Calculated properties

DFT-r2SCAN run on rock-salt PbSe (Fm-3m), at 4 GPa finished: directional harmonic mean hole mass ⟨1/mh*⟩⁻¹ = 0.104 m0, m.p. = 1647 K [lab value: PbSe (Fm-3m) at ambient pressure: hole mass = 0.34 m_e (weighted average); PbSe (clausthalite, Fm-3m) at ambient pressure: melting point = 1065 °C]
DFT-PBEsol run on ordered Al1.5Ga0.5O3 (Cm), (010) biaxial strain, ε∥ = -4.5%, ε⊥ = 0 (remark: doubtful) finished: directional harmonic mean hole mass ⟨1/mh*⟩⁻¹ = 3.255 m0
DFT-PBEsol run on ScGa3O6 (Cm) (remark: doubtful) finished: directional harmonic mean hole mass ⟨1/mh*⟩⁻¹ = 1.039 m0
DFT-PBEsol run on α-quartz SiO2 (P3121), (0001) biaxial strain, ε∥ = +2.4%, ε⊥ = 0 (remark: doubtful) finished: directional harmonic mean hole mass ⟨1/mh*⟩⁻¹ = 3.515 m0
DFT-PBE run on Pb2ZrTiO6 (Pmm2) (remark: doubtful) finished: directional harmonic mean hole mass ⟨1/mh*⟩⁻¹ = 0.582 m0
DFT-PBEsol run on ordered Ge0.5Si0.5O2 (C2), (001) biaxial strain, ε∥ = +2.4%, ε⊥ = 0 (remark: doubtful) finished: directional harmonic mean hole mass ⟨1/mh*⟩⁻¹ = 3.550 m0
MS2 run on BaPbHf2O6 (P4/mmm) (remark: doubtful) finished: directional harmonic mean hole mass ⟨1/mh*⟩⁻¹ = 1.465 m0
DFT-PBE run on ScGa3Al2N6 (Cm) (remark: doubtful) finished: directional harmonic mean hole mass ⟨1/mh*⟩⁻¹ = 0.684 m0
PBE+D3(BJ) run on WMo3S3Se5 (P3m1), -1.2% biaxial strain in the (0001) plane (remark: doubtful: the gap is so narrow that the bands may be inverted) finished: directional harmonic mean hole mass ⟨1/mh*⟩⁻¹ = 1.090 m0
DFT-r2SCAN run on ordered Mg0.5Cd0.5Te (P3m1), (0001) biaxial strain, ε∥ = +1.5%, ε⊥ = 0 finished: directional harmonic mean hole mass ⟨1/mh*⟩⁻¹ = 0.333 m0
DFT-PBEsol run on LiAgCl2 (R-3m) finished: directional harmonic mean hole mass ⟨1/mh*⟩⁻¹ = 0.964 m0
DFT-PBEsol run on Ag3PS4 (Pmn21), +1.2% (001) biaxial strain finished: directional harmonic mean hole mass ⟨1/mh*⟩⁻¹ = 0.826 m0, elastic strain energy = 1.404 meV per atom, average in-plane stress (tensile positive) = 0.983 GPa
DFT-PBEsol run on Cd3Zn3S5Se (Cm) finished: directional harmonic mean hole mass ⟨1/mh*⟩⁻¹ = 0.327 m0
WC run on phenacite-type Ge3N4 finished: directional harmonic mean hole mass ⟨1/mh*⟩⁻¹ = 5.896 m0
DFT-PBEsol run on As, 2D slab, in-plane uniaxial ε = +3%, ⊥ shortest lattice translation, other dimensions kept constant finished: directional harmonic mean hole mass ⟨1/mh*⟩⁻¹ = 0.062 m0, elastic strain energy = 2.455 meV per atom, σ2D (uniaxial, tensile positive) = 0.633 N/m
DFT-r2SCAN run on Li3ScF2Cl4 (I4/mmm) finished: directional harmonic mean hole mass ⟨1/mh*⟩⁻¹ = 2.588 m0